Simulation summary

ωB97X-D3(BJ) run on gaseous C2F2⁻, doublet, anion of: difluoroacetylene finished: zero-point energy = 0.286 eV
ωB97X-D3(BJ) run on gaseous SeI2⁻, doublet, anion of: selenium diiodide finished: zero-point energy = 0.021 eV
ωB97X-D3(BJ) run on gaseous Sn(OH)3, name: trihydroxotin finished: zero-point energy = 1.047 eV, lowest harmonic wavenumber = 93 cm-1, highest harmonic wavenumber = 3874 cm-1
ωB97X-D3(BJ) run on gaseous C2F⁻, singlet, anion of: fluoroethynyl radical finished: zero-point energy = 0.231 eV
ωB97X-D3(BJ) run on gaseous OsF⁻, quintet, anion of: osmium monofluoride finished: zero-point energy = 0.029 eV, harmonic wavenumber = 460 cm-1
ωB97X-D3(BJ) run on gaseous SiMe2(nPr)⁻, singlet, anion of: dimethyl(propyl)silicon finished: zero-point energy = 4.512 eV
ωB97X-D3(BJ) run on gaseous AlMe2(PH3)⁺, singlet, cation of: dimethyl(phosphine)aluminium finished: zero-point energy = 2.697 eV
ωB97X-D3(BJ) run on gaseous NbOF2⁻, singlet, anion of: difluorooxoniobium finished: zero-point energy = 0.166 eV